When an interstitially incorporated H2 molecule in underdense amorphous InGaZnO4 (density 5.24 g cm⁻³) is calculated with HISS (remark: a learned potential made the glass; not checked against measurements), the standard deviation across sites next to voids of the minimum single-hop activation energy for H2 → M–H + OH (q = 0) is 0.23 eV and the standard deviation σ over sites neighbouring voids of the smallest energy barrier for H2 to reach another site in one jump in the 0 charge state is 0.53 eV.